- Ni7Ge [Fm-3m]: r²SCAN density 9.28 g/cm³, energy above competing phases 21 meV/atom, cohesive energy 4.66 eV/atom, states at Fermi level 0.85 per eV per atom
- B1 PY: r2SCAN+rVV10 density 4.38 g/cm³, cohesive energy 5.83 eV/atom, states at Fermi level 0.077 per eV per atom [lab value: density 4.32 g/cm³ (X-ray), cohesive energy 1051 kJ/mol, or 5.446 eV per atom (heats of formation)]
- BaNi12B6 [R-3m]: r²SCAN density 7.62 g/cm³, energy above competing phases -30 meV/atom, cohesive energy 5.32 eV/atom, states at Fermi level 0.47 per eV per atom
- BaHfSe$_3$ [P-1, No. 2]: r2SCAN+rVV10 density 6.48 g/cm³, energy above competing phases 43 meV/atom, cohesive energy 5.30 eV/atom